DFT results

r²SCAN+rVV10 gives a Si atom (bonded to N and 3 C) of intact adsorbed SiMe3(NMe2) on clean amorphous Al2O3 (adsorbate coverage of 0.90 per nm²) (remark: one small patch, and a learned potential made the glass; at best metastable, as a reacted form is lower) a bond length Si-N of 1.83 Å, a shortest bond length Si-C of 1.86 Å, a longest bond length Si-C of 1.87 Å and a height above the adsorbate-free surface's top heavy atom of 2.7 Å.